Calculated properties

Formula; Case; Method; Remark; Core-level F 1s binding-energy shift relative to F bonded to C in gaseous Hhfac, a mean over 6 such atoms [eV]
amorphous HfO2 bearing 6.7 fluorine atoms per square nanometer; "F atom (bonded to C; one of 6 alike) of intact adsorbed hexafluoroacetylacetone (enol), coverage 0.84 per nm²"; PBEsol ΔSCF on r²SCAN+rVV10 geometries; "not checked against measurements; one small patch, and a learned potential made the glass; the surface is metastable, as it has a lower form; a bond of the surface opens"; -0.92